Q: What does TASK on r2SCAN geometries give for heavily lutetium-doped ZnO (P63mc, 2.78% of the zinc replaced, 1.2×10²¹ dopant atoms/cm³) (regularly spaced neutral dopants, constrained to the pristine r2SCAN cell, no SO coupling) (remark: not checked against measurements)?
A: The shift of the valence band edge on doping (aligned at the host's cores) is -0.019 eV, the spectral weight kept by the valence band edge is 90 %, the share of the valence band edge on Lu is 0.1 %, the shift of the conduction band edge on doping (aligned at the host's cores) is -0.035 eV, the spectral weight kept by the conduction band edge is 99 % and the share of the conduction band edge on Lu is 1.7 %.

Q: What does ωB97M-V//ωB97X-D3(BJ) give for the reactant-side complex (gas-phase oxidative addition, NiCl2 + Si2H6 → Ni(SiH3)2Cl2) (triplet spin state) (remark: not checked against measurements)?
A: The enthalpy at 298 K relative to the separated reactants is -35.9 kJ/mol.

Q: What does r2SCAN meta-GGA give for a Mo interstitial (Mo(i)) in monoclinic ordered In0.125Al0.875N (No. 8) (alloy with an ordered atomic arrangement)?
A: The distance from the Mo atom to its nearest neighbour, N (charge +3) is 2.09 Å, the distance from the Mo atom to its nearest neighbour, N (charge +2) is 2.11 Å, the distance from the Mo atom to its nearest neighbour, N (charge +1) is 2.23 Å and the distance from the Mo atom to its nearest neighbour, N (charge 0) is 2.26 Å.

Q: What does r2SCAN meta-GGA give for an In atom (bonded to 6 O; to 5 O without the defect; 2.78 Å from the defect) at interstitial H (charge -1; as a hydroxyl; nearest metals Zn at 2.3 Å, In at 2.4 Å, In at 2.7 Å, In at 2.8 Å and In at 3.0 Å) in amorphous In-Ga-Zn-O (In:Ga:Zn = 3:1:2) (remark: not checked against measurements; a learned potential made the glass; metals trap two of the electrons, and in HSE06 such forms are almost never as stable as charge +1; includes a lasting rearrangement of the glass; without the cell's charged background, about 0.2 eV higher per unit of positive charge; with the core hole its sign may differ)?
A: The initial-state In 1s binding-energy shift (relative to its element's mean in the defect-free film) is -0.14 eV and the initial-state In 1s binding-energy shift (relative to the same atom without the defect) is 0.11 eV.

Task: estimate the r2SCAN+rVV10 result for clean TiC(100) with adsorbed NH3 (molecular adsorbate, areal density 0.82 nm⁻²).
Answer: deformation energy of the surface 0.09 eV, deformation energy of the adsorbate 0.01 eV, interaction energy of the deformed adsorbate and surface -1.06 eV, nonlocal dispersion term of the adsorption energy -0.15 eV, zero-point energy change on adsorption 0.10 eV and highest harmonic wavenumber of the adsorbate 3586 cm-1

Task: estimate the rev-vdW-DF2//r2SCAN+rVV10 result for an inhibitor layer of chlorotrimethylsilane (bound by SiMe3Cl → SiC3H9* + Cl*) on clean W(110) surface (1.48 nm² periodic slab model) (remark: r2SCAN+rVV10 missed its lab check on layers' densities and losses; its electronic state is in doubt).
Answer: saturation coverage (until sites run out or further molecules gain over 0.6 eV less than the first) 2.0 molecules per nm²

Q: What does r2SCAN + Boltzmann transport with a constant relaxation time give for orthorhombic La-Pd compound LaPd (No. 63) (r2SCAN-relaxed structure, a < c < b) (remark: this method missed its lab check on Hall coefficients for a constant mean free path)?
A: The ordinary weak-field Hall coefficient at 295 K (negative if electron-like) (field along a) is -1.52 ×10⁻¹⁰ m³/C, the ordinary weak-field Hall coefficient at 295 K (negative if electron-like) (field along b) is 0.579 ×10⁻¹⁰ m³/C, the ordinary weak-field Hall coefficient at 295 K (negative if electron-like) (field along c) is -0.403 ×10⁻¹⁰ m³/C and the ordinary weak-field Hall coefficient at 295 K (negative if electron-like) (averaged over directions) is -0.448 ×10⁻¹⁰ m³/C.

Q: What does RPBE on rescaled rev-vdW-DF2 geometries give for atomic H on the stepped Ru(10-15) surface (H areal density 1.0 nm⁻², minimum-energy site) (remark: the same calculation in rev-vdW-DF2 missed its lab check on pure metals)?
A: The adsorption energy (H taken from gaseous ½ H2, negative if exothermic) is -0.53 eV.

Task: estimate the HSE06 hybrid DFT result for a Si-on-Al substitution (Si(Al)) in α-Al2O3 (No. 167) (charge 0, spin 1/2, about C3 symmetry, nucleus: Al with 6 O at 1.84 to 1.98 Å, 3.37 Å from the atom with the most spin, mean of 3 alike) (remark: this charge is never the stable one; the isotropic part lacks core polarization).
Answer: principal ²⁷Al hyperfine value (smallest in size) 12.8 MHz, principal ²⁷Al hyperfine value (middle in size) 13.0 MHz and principal ²⁷Al hyperfine value (largest in size) 15.7 MHz

Q: What does r2SCAN on r2SCAN+rVV10 geometries give for the reaction Si-O + H2O → Si-OH + H-O of one molecule with one Si-O bond in phosphosilicate glass (P/Si molar ratio 0.125, simulated as Si32P4O74) (site selected as typical, Si–O distance 1.62 Å, first shell of 4 O for the attacked Si and 2 Si for the leaving O, Si–O–Si = 148°) (remark: not checked against measurements; the glass is a bond-switching model)?
A: The energy of the molecule beside the bond before it reacts (relative to the free gas and the empty glass) is -0.05 eV.

Q: What does r2SCAN + T-matrix and Boltzmann transport give for a Fe interstitial (Fe(i)) in 4H-SiC (No. 186) (polytype 4H, defect charge -2, defect conc. 1E20/cm3, excl. free-carrier scattering, directional avg.) (remark: this method missed its lab check on dopants that give free carriers; the defect's scattering is probably a little low)?
A: The reduction of the lattice thermal conductivity at 300 K is 55 % and the added thermal resistivity at 300 K is 2.8 m K/kW.

Task: estimate the rev-vdW-DF2 result for HCOO adsorbed on Mo(321).
Answer: net Bader charge on the adsorbate -0.69 e, work function change on adsorption (one adsorbate per 1.11 nm²) -0.25 eV and highest harmonic wavenumber of the adsorbate 2982 cm-1

Q: What does HSE06 hybrid DFT give for an As-site vacancy (V(As)) in gallium arsenide (GaAs) (M_tot = 1 μ_B at q = 0, M_tot = 0 μ_B at q = -1) (remark: one charge is never the lowest (negative U); one vibration describes it poorly; from an extrapolated curve; such barriers missed their lab check, and real ones can be far lower)?
A: The classical capture barrier from the configuration-coordinate curves (hole capture at charge -1) is 0.20 eV.

Q: What does ωB97M-V/SMD//B3LYP-D4 give for the aqueous cleavage of the Ge-O bond of Ge(OH)3-OSiH3 (a cluster model of SiGe's oxide) by water (helped by NH3) (3 extra explicit H2O, [etchant] = 1 M, associative pathway) (remark: this method missed its lab check)?
A: The Gibbs energy of the reactant complex relative to the separated reactants (25 °C) is 26.2 kJ/mol, the Gibbs energy of the first transition state relative to the separated reactants (Ge-O forms and H transfer, 25 °C) is 30.4 kJ/mol, the Gibbs energy of the intermediate relative to the separated reactants (adduct, 25 °C) is 8.2 kJ/mol, the Gibbs energy of the second transition state relative to the separated reactants (Ge-O breaks, 25 °C) is 41.4 kJ/mol and the Gibbs energy of the product complex relative to the separated reactants (25 °C) is 22.1 kJ/mol.

Task: estimate the r2SCAN meta-GGA result for the (21-34) twin boundary in hcp Zr (remark: may depend on the cell's size).
Answer: shortest Zr-Zr distance 2.88 Å

Task: estimate the r2SCAN+rVV10 result for Ru adatom on free-standing single-layer 1H-MoS2 containing three empty S columns about one ring (transition-state structure for through-plane migration across the sheet).
Answer: distance from the sheet's mid-plane 0.00 Å, Bader charge of Ru -0.29 e, Hirshfeld moment of Ru 0.57 μB, net spin moment 0 μB, shortest Ru-Mo distance 2.27 Å and deformation energy of the sheet 1.64 eV

Q: What does r2SCAN+rVV10 + transition-state theory with a kT/h prefactor give for normal Si-O bond near the interface of a-ZrO2 on a-SiO2 (1.4 Å into the amorphous SiO2 from interface 1, total charge 0, reaction: Si-O + H2 → Si-H + H-O) (remark: one path at one site in one model; the products have a lower arrangement; not checked against measurements)?
A: The log10 of the zero-point-corrected reverse rate per second (at 125 °C) is 2.1 and the log10 of the zero-point-corrected reverse rate per second (at 400 °C) is 6.8.

Q: What does r2SCAN+rVV10 give for V/N co-substituted tetragonal HfO2 of space group P42/nmc, with V on 12.5% of cation sites and N on 6.25% of anion sites (relaxed lattice parameters and positions (zero stress), one Hf28V4O60N4 SQS, no configurational averaging) (remark: the tetragonal cell is distorted, and is tetragonal only on average)?
A: The mean Bader charge of V is 2.21 e, the mean Bader charge of Hf is 2.73 e, the mean Bader charge of O is -1.33 e and the mean Bader charge of N is -1.28 e.

Q: What does HSE06 (relaxed in HSE06) give for an interstitial O2 molecule in amorphous In-Ga-Zn oxide (In:Ga:Zn = 1:1:4) (adjacent to a void, where the charge 0 state is a triplet O2 molecule with no metal bound to either O) (remark: a learned potential made the glass; not checked against measurements, and a related check on crystals missed; one site in one model)?
A: The transition level below conduction band (0/-2) is 0.56 eV, the transition level below conduction band (0/-1) is 0.82 eV and the transition level below conduction band (-1/-2) is 0.30 eV.

Task: estimate the r2SCAN+rVV10 result for the ligand transfer F* + Sn(acac)2 → acac* + SnF(acac), which hands acac to a top Hf atom (originally bonded to 5 F and 1 O) on a-HfO2 surface, F surface density 6.7 nm⁻² (in-plane supercell area: 1.19 nm2) (remark: one patch of a glass that a learned potential made; the surface is metastable, as it has a lower form).
Answer: length of the new O-Hf bond in the product 2.15 Å

Task: estimate the r2SCAN-D4//ωB97X-D3(BJ) result for the gas-phase bond fission of TaH3 yielding TaH2 + H (remark: not checked against measurements; a ground state's spin is unsure).
Answer: bond dissociation energy at 0 K 3.12 eV

Task: estimate the r2SCAN meta-GGA result for an In atom (bonded to 6 O; 2.83 Å from the defect) at interstitial H (charge +1; as a hydroxyl; nearest metals Zn at 2.4 Å, In at 2.6 Å, Ga at 2.6 Å, In at 2.8 Å and In at 2.9 Å) in non-crystalline InGaZnO4 formed by cooling at 270 kelvin per picosecond (remark: not checked against measurements; a learned potential made the glass; without the cell's charged background, about 0.2 eV higher per unit of positive charge; with the core hole its sign may differ).
Answer: initial-state In 1s binding-energy shift (relative to its element's mean in the defect-free film) -0.18 eV and initial-state In 1s binding-energy shift (relative to the same atom without the defect) 0.18 eV

Task: estimate the r2SCAN meta-GGA result for substitutional La on the Ti site in amorphous TiN (averaged over sites) (remark: not checked against measurements; a learned potential made the glass; some hops differ from the host atom's; sites were chosen for an easy hop of the host's atom).
Answer: binding energy to a neighbouring Ti vacancy (positive if they attract) 0.63 eV and activation energy of the vacancy hop relative to Ti's own (barrier difference less binding) -1.19 eV

Q: What does HSE06 on r2SCAN geometries give for an O atom (bonded to 1 In and 2 Ga at 1.86 to 2.12 Å) in amorphous In-Ga-Zn oxide (In:Ga:Zn = 2:1:1) (defect-free, quenched sample 2) (remark: such values missed their lab check; a learned potential made the glass)?
A: The quadrupole coupling C_Q of ¹⁷O is 5.95 MHz.

Q: What does scalar-relativistic r2SCAN give for the phosphorus–xenon neutral-atom pair in isolation (lowest electronic state found, unrestricted calculation)?
A: The expectation value of S² (2 Å apart) is 0.76, the expectation value of S² (2.2 Å apart) is 0.76, the expectation value of S² (2.4 Å apart) is 0.76, the expectation value of S² (2.6 Å apart) is 3.75, the expectation value of S² (2.8 Å apart) is 3.75 and the expectation value of S² (3 Å apart) is 3.75.

Q: What does r2SCAN meta-GGA give for the Σ65 (740)[001] symmetric tilt grain boundary in fcc Rh (remark: this method missed its lab check)?
A: The grain boundary energy is 1.596 J/m² and the excess volume per area is 0.35 Å.

Q: What does HSE06 ΔSCF on r2SCAN+rVV10 geometries give for a surface Al atom (bonded to 3 N, and to C of the adsorbate; 0.1 Å below the adsorbate-free surface's top heavy atom) beside intact adsorbed CO on pristine AlN(10-10) (coverage 1.08 × 10¹⁴ cm⁻²) (remark: its lab check passed, but had no case like this)?
A: The core-level Al 2p3/2 binding-energy shift (relative to the substrate's own line) is 0.65 eV.

Q: What does PBEsol on HSE06 geometries give for C on a lattice site paired with a F interstitial (C(Si)–F(i)) in Si (charge 0, spin 1/2, about Cs symmetry, nucleus: Si with 1 F at 1.75 Å and 3 Si at 2.33 Å, 3.54 Å from the atom with the most spin) (remark: this charge is never the stable one; probably depends on the cell's size; the isotropic part lacks core polarization)?
A: The isotropic ²⁹Si hyperfine coupling a is -27.0 MHz and the axial ²⁹Si hyperfine coupling b (A∥ = a + 2b) is -0.96 MHz.

Q: What does HSE06-D3(BJ)//r2SCAN+rVV10 give for the reaction ZnCl2(PEt3)* + PEt3(g) → ZnCl2(PEt3)2* at a top Zn atom (originally bonded to 3 O) on bare wurtzite ZnO(10-10) (1.34 nm² cell) (remark: not checked against measurements; a state may be metastable)?
A: The reaction energy of the ligand's uptake is -1.42 eV.

Q: What does PBEsol with a finer k-mesh on r2SCAN+rVV10 geometries give for a shorted capacitor of tetragonal (P4mm) KNbO3 (001) between IrO2-ended SrIrO3(001) electrodes (17 cation planes thick, ending in KO, cubic perovskite SrIrO3 strained to fit the film, abrupt single-domain model) (remark: the same calculation in HSE06 missed its lab check; sensitive to spin; a band edge may be pinned at the Fermi level)?
A: The electron barrier (interface that the polarization points away from) is 0.98 eV, the electron barrier (interface that the polarization points toward) is 0.13 eV, the hole barrier (interface that the polarization points away from) is 0.56 eV and the hole barrier (interface that the polarization points toward) is 1.41 eV.

Q: What does r2SCAN meta-GGA give for an O atom (bonded to 2 In and 2 Zn at 1.96 to 2.30 Å) in amorphous In-Ga-Zn oxide (In:Ga:Zn = 1:1:2) (defect-free, quenched sample 1) (remark: such values missed their lab check; a learned potential made the glass)?
A: The quadrupole coupling C_Q of ¹⁷O is -1.89 MHz and the field-gradient asymmetry η is 0.72.

Task: estimate the r2SCAN+rVV10//rev-vdW-DF2 result for the elementary step Rh(CH2CHCH2)(CO)2* + H* → Rh(CO)2* + CH3CHCH2* on Al/Rh-terminated RhAl(110) (remark: this method puts whole depositions too far uphill).
Answer: reaction energy (each species adsorbed separately) -0.12 eV